First-principles data

| Formula | Space group | Case | Theory | Remark | Result |
|---|---|---|---|---|---|
| polar orthorhombic HfO₂ | Pca2₁ | hafnium-site scandium complexed with an oxygen vacancy (Sc_Hf–V_O), lowest-energy configuration for each charge state | r2SCAN meta-GGA | its two charges lie on unlike sites or axes; not checked against measurements | ε(−/0) − E_v 3.55 eV; linear pressure coefficient of ε(0/-1) − E_VBM -6 meV/GPa; rate of change with pressure of E_C − E_T for the (0/-1) level 17 meV/GPa |
| slab model of the tetragonal HfO₂ (101) surface (P42/nmc, free-standing, 6 cation layers) | - | hkl with respect to a = 3.6 Å, b = 3.6 Å, c = 5.2 Å, both faces with 2 adsorbed H₂O, 2 Al on Hf sites and 1 O vacancy per 45 Å² supercell, dopants at the film centre | LDA on r²SCAN+rVV10 geometries | not checked against measurements | energy of solution with corundum consumed and monoclinic HfO₂ released 0.607 eV per Al |
| t-phase HfO₂ (P42/nmc) with 6.25% Lu (cation-site basis) and 1.56% compensating O vacancies (O-site basis) | - | -2% biaxial strain relative to the polar phase's (001) plane, lowest-energy orientation for this phase, one Hf₃₀Lu₂O₆₃ SQS cell | HSE06 on r²SCAN+rVV10 geometries | not checked against measurements | calculated bandgap (counting any defect levels) 5.9 eV |
| F-covered α-cristobalite SiO₂(101) (F coverage = 4.9 nm⁻²) | - | C atom (in CF2; bonded to 2 F, and to F and Si of the surface) of reacted CF2 (turned into CF3 (with F from the slab, on Si)), θ = 0.61 nm⁻² | r²SCAN on r²SCAN+rVV10 geometries | other products may be lower | Bader charge on C in the ground state 1.25 e; q_Bader(C) with the core hole (hole charge included) 0.69 e; number of electrons gained by the adsorbate on core-hole formation from Bader analysis, which overestimates the charge transfer 0.64 |
| In-Ga-Zn oxide (amorphous, 2:1:1 metal atomic ratio) | - | Zn atom (bonded to 4 O; 2.89 Å from the defect) at interstitial H (charge +1; as a hydroxyl; nearest metals Zn at 2.5 Å, In at 2.6 Å, Zn at 2.7 Å, Ga at 2.9 Å and Zn at 2.9 Å) | LAK on r²SCAN geometries | such values missed their lab check; a learned potential made the glass; includes a lasting rearrangement of the glass | nuclear quadrupole coupling constant C_Q of ⁶⁷Zn 24.3 MHz |
| initially bare 4H-SiC(11-20), after adsorbing 14.9 F per nm² | - | 1.07 nm² cell | rev-vdW-DF2//r²SCAN+rVV10 | a rebuilt layer, which a real surface needn't reach; r2SCAN+rVV10 missed its lab check on level shifts | change in the vacuum level from the unmodified surface, with potentials aligned deep in the slab 1.88 eV |
| reaction Rh(acac)(cod)* → Rh(cyclo[CH2CH2CHCHCH2CHCHCH])(acac)* + H* on Rh(211) precovered with 7.9 O per nm² | - | 1.78 nm² cell, acac: acetylacetonate, cod: 1,5-cyclooctadiene | harmonic transition-state theory on optB88-vdW//rev-vdW-DF2 | the same calculation in rev-vdW-DF2 missed its lab check on clean surfaces' barriers; the surface itself rearranges; the barrier may be too high, as the path starts above the reactants' lowest state; may be too fast, as any rise to the separated fragments isn't counted | lg(k_fwd/s⁻¹) at 200 °C 1.6; lg(k_fwd/s⁻¹) at 300 °C 3.6; lg(k_fwd/s⁻¹) at 400 °C 5.0 |
| In-Ga-Zn oxide (amorphous, 1:2:1 metal atomic ratio) | - | nearest metal to an H on metal at interstitial H (charge -1) | HSE06 on r²SCAN geometries | such values missed their lab check; a learned potential made the glass; most sites include a lasting rearrangement of the glass; most sites probably have a lower form | mean absolute ⁷¹Ga quadrupolar coupling constant C_Q over 15 sites where that atom is Ga 22.5 MHz; smallest absolute ⁷¹Ga NQCC (C_Q) across 15 sites where that atom is Ga 4.1 MHz; max abs(C_Q) of ⁷¹Ga for 15 sites with Ga as that atom 35.0 MHz; 1σ spread in the absolute ⁷¹Ga quadrupole coupling constant C_Q across 15 sites where the atom is Ga 9.0 MHz; mean magnitude of the ⁷¹Ga quadrupole coupling constant C_Q over the 7 sites bonded to 3 O and 1 H 21.8 MHz; mean magnitude of the ⁷¹Ga quadrupole coupling constant C_Q over the 8 sites bonded to 4 O and 1 H 23.0 MHz |